DFT results

DyRhGe2 (space group Immm)
functional: r²SCAN
5d orbital population per Dy atom (occupied states): 2.1
normalized first moment of the occupied Dy 5d projected density of states about E_F: -2.76 eV
4d orbital population per Rh atom (occupied states): 8.4
normalized first moment of the occupied Rh 4d projected density of states about E_F: -2.95 eV
4s orbital population per Ge atom (occupied states): 1.4
normalized first moment of the occupied Ge 4s projected density of states about E_F: -8.90 eV

Li2Ba2CeS5 (space group C2/m)
functional: r²SCAN
mean Li Bader volume: 3.5 Å^3
mean Ba Bader volume: 27.0 Å^3
mean Ce Bader volume: 18.6 Å^3
mean S Bader volume: 33.4 Å^3